DFT results

crystal, symmetry, case, theory, remark, result
tetragonal SrMnRhGe2 (strontium manganese rhodium germanide), I-4m2, "(100) facet, 4.1 Å film", HSE, -, theoretical band gap 0.0 eV
NbV7Pd, Imm2, -, GGA-PBEsol, -, density of states within about 0.4 eV of the Fermi level 1.064 states/eV per atom; energy of mixing from Nb8Pd and V8Pd in the I4/mmm structure 14.99 meV/atom
monoclinic Al6PAs5, C2, -, HSE, -, theoretical widest gap near the Fermi level 2.025 eV; theoretical gap between filled and empty levels 2.025 eV
intermetallic Pd2Au5Ag2, -, "(001)-oriented film, about 8 Å thick (on the ordered crystal's own axes), with Zn for the outermost Au", optPBE-vdW, -, work function 4.3 eV
hexagonal intermetallic Mg2Rh, P-62m, -, HSE, -, density of states within about 0.2 eV of the Fermi level 0.267 states/eV per atom
W3CrCN3, P3m1, "neutral N interstitial, 32-atom cell", vdW-DF-cx, -, density of states within about 0.4 eV of the Fermi level 0.458 states/eV per atom
Fr3FeF6, Fm-3m, "Mn substituting for Fe, 1 in 4", HSE12, -, net spin moment of the cell 19 μB; largest spin moment on one atom 4.394 μB
tetragonal intermetallic HfNbAg(100) surface, P4/nmm, 8.5 Å film, HSEsol, -, density of states within about 0.2 eV of the Fermi level 0.637 states/eV per atom
monoclinic Ba2SrTaO6 (barium strontium tantalum oxide), C2/m, "(010) facet, 6.0 Å film", GGA-PBEsol, -, density of states within about 0.2 eV of the Fermi level 0.877 states/eV per atom
FeIr5, Cm, -, MACE-MPA-0 (machine-learned potential), -, lowest optical phonon at the zone centre (negative if imaginary) 83.98 cm⁻¹
intermetallic Co2Pt, -, "(001)-oriented film, about 11 Å thick, with Ni for the outermost Co", GGA-PBEsol, -, work function 5.3 eV
rhombohedral Pd3Te2 (palladium telluride), R32, "(0001) facet, 7.9 Å film", HISS, -, theoretical band gap 0.0 eV
monoclinic intermetallic TaPd7, C2/m, "substitutional Au impurity at the Pd site (AuPd) (next to 8 Pd and 4 Ta), 1 in 28", PET-MAD-S 1.6 (machine-learned potential), -, substitution energy 0.6 eV
VPdTe4, Cm, -, rVV10, -, lattice constant a 13.75 Å; lattice constant b 3.920 Å; lattice constant c 6.528 Å; density 6.941 g/cm³; mean distance to the nearest neighbour 2.701 Å; β of the conventional cell 114.7 °
trigonal Ca2NiC2 (calcium nickel carbide), P-3m1, "neutral C vacancy (VC), 30-atom cell, from the pure elements", PET-OMat-S (machine-learned potential), -, formation energy 2.1 eV
hexagonal intermetallic La5CuBi3, P6_3/mcm, "substitutional Pd impurity at the Cu site (PdCu), 1 in 4", HSE, -, substitution energy -1.5 eV
tetragonal intermetallic ScPd5Ag2(100) surface, I4/mmm, 9.9 Å film, r²SCAN, -, work function 4.5 eV
monoclinic intermetallic AgCu9, C2/m, -, optPBE-vdW, -, density of states within about 0.2 eV of the Fermi level 0.290 states/eV per atom
rhombohedral intermetallic Ti3W3Al2(10-10) surface, R32, 10.2 Å film, r²SCAN+SOC, doubtful: it includes the strain energy of another functional's geometry, surface energy 2.4 J/m²
orthorhombic Ga2TeSe, Pnma, -, PET-OMat-S+D3(BJ) (machine-learned potential), -, lowest optical phonon at the zone centre (negative if imaginary) 16.82 cm⁻¹
tetragonal intermetallic Ca2Ir4ZnGa3, P-4m2, -, HSE, -, density of states within about 0.4 eV of the Fermi level 0.290 states/eV per atom
tetragonal AgSO4 (silver(II) sulfate), I-4, -, LDA, -, density of states within about 0.4 eV of the Fermi level 0.404 states/eV per atom
tetragonal intermetallic TiMnRh2(110) surface, P4/mmm, 8.7 Å film, GGA-PBEsol, -, mean distance to the nearest neighbour 2.552 Å; distance between the film's outermost nuclei 6.630 Å; shortest distance between two atoms 2.455 Å
Zn4SSe2Te, Amm2, -, r²SCAN, -, shear modulus (Hill average) 30.14 GPa; Young's modulus (Hill average) 77.96 GPa; highest zone-centre vibration of the computed cell 281.2 cm⁻¹; Poisson's ratio (Hill average) 0.293; longitudinal speed of sound in a polycrystal 4.458 km/s; transverse speed of sound in a polycrystal 2.411 km/s